DFT results

Task: estimate the LDA result for Mg<sub>2</sub>AlTaO<sub>6</sub> in Fm-3m, no. 225 (remark: doubtful).
Answer: hole mass (harmonic mean over directions) 1.395 m_e

Q: What does HSE06 give for BaLaS<sub>2</sub>F in P4/nmm, no. 129 ((100) biaxial strain, ε = +1%)?
A: The volume is 26.5 Å³ per atom.

Q: What does LDA give for Y4Te3Se3S in C2?
A: The volume is 27.4 Å³ per atom.

Q: What does PBEsol give for CsNaLi2Sn2S4 in Cm?
A: The calculated smallest direct gap is 1.638 eV.

Q: What does r2SCAN give for Ca<sub>2</sub>Pd<sub>4</sub>SiGeP<sub>2</sub> in Amm2, no. 38?
A: The energy of formation is -0.88 eV per atom.

Task: estimate the PBEsol result for Ag<sub>2</sub>CdZrSe<sub>2</sub>Te<sub>2</sub> in Fmm2, no. 42.
Answer: energy of formation -0.41 eV per atom

Q: What does PBEsol give for rhombohedral perovskite BiAlO<sub>3</sub>?
A: The calculated smallest direct gap is 2.943 eV.

Q: What does HSE06 give for TlVBr6 in C2/m (remark: doubtful: it relaxed to a cell whose proportions differ from the given one's by over 8%)?
A: The lowest optical phonon at the zone centre (negative if imaginary) is 13.17 cm⁻¹.